crystal & symmetry & method & result \\
\hline
ScAuC & P63mc & r2SCAN & D_calc 9.299 g cm⁻³; mean nearest-neighbor separation 2.316 Å; lattice parameter a 3.779 Å; average distance from the C site to its 10 nearest neighbors 2.803 Å \\
Ca2MoWO8 & I-4 & PET-OMAD-S (machine-learned potential) & V/N 12.8 Å³ per atom \\